First-principles data

When Ga2Al6N6AsP [Cm] is calculated with WC (remark: doubtful: it includes the strain energy of another functional's geometry), the energy relative to the composition-weighted average of GaAl3N3As and GaAl3N3P in their Pm forms is 2.009 meV per atom.